Calculated properties

Q: What does rVV10 give for C3H3N7S3 [P-1, no. 2] (at 1.5 GPa) (remark: doubtful)?
A: The electron effective mass is 0.99 m_e.

Task: estimate the MACE-MPA-0 (machine-learned potential) result for the Ir-Co compound IrCo3 [P-6m2, no. 187] (remark: not the ground state).
Answer: volume 12.1 Å³/atom